Computed values

## Na6NiSi2 (P-3m1, trigonal)
r2SCAN results
formation enthalpy: -0.09 eV/atom